1. orthorhombic NbCoB2 (#62): r²SCAN density of states within about 0.4 eV of the Fermi energy 0.500 states/eV per atom
2. ScCrO4 (I41/amd): r2SCAN+rVV10 density of states within about 0.4 eV of the Fermi energy 0.309 states/eV per atom, spin polarization near the Fermi level 99.54 %, largest local magnetic moment (spin contribution) 0.866 Bohr magnetons
3. orthorhombic Ba2Pt4Ga3Sb (#21), neutral Sb(Pt) (site 1 of 3), calculated in a cell of 30 atoms: HSE06 density of states within about 0.4 eV of the Fermi energy 0.326 states/eV per atom
4. cubic MgRh2 (#227), Pb(Mg), doped with 25% lead: PBEsol density of states within about 0.4 eV of the Fermi energy 0.894 states/eV per atom
5. triclinic Sc2Hf2N3 (#2): BLYP density of states within about 0.4 eV of the Fermi energy 0.329 states/eV per atom
6. orthorhombic Ni11AsSi4 (#40), distant dopant pair: PBEsol density of states within about 0.4 eV of the Fermi energy 0.671 states/eV per atom, defect–defect interaction energy (negative if attractive) 0.265 eV
7. tetragonal YFe2GeP (#107): HSE06 density of states within about 0.4 eV of the Fermi energy 0.362 states/eV per atom
8. orthorhombic Mn2Co2Ni2Au2N (#69): optB88-vdW density of states within about 0.4 eV of the Fermi energy 0.811 states/eV per atom, spin polarization near the Fermi level -21.81 %, largest local magnetic moment (spin contribution) 3.028 Bohr magnetons